Computed values

Formula  Space group  System  Functional  Nearest-neighbor Cl-S distance (charge state +1) [Å]  Nearest-neighbor Cl-S distance (charge state -1) [Å]
molybdenite (MoS2)  P6_3/mmc  Cl in an interstitial position (Cl(i))  HSE06 hybrid DFT  1.91  2.62